First-principles data

[HSE06 hybrid DFT] W on Ga's site near the interface of amorphous Al2O3 on β-Ga2O3(-201), 0.3 Å into β-Ga₂O₃ from interface 1 (remark: one site in one model; shallow levels aren't counted): favoured charge state q at EF = E_VBM of β-Ga₂O₃ = 3 e, favored defect charge state with the Fermi level at EC of β-Ga₂O₃ = 1 e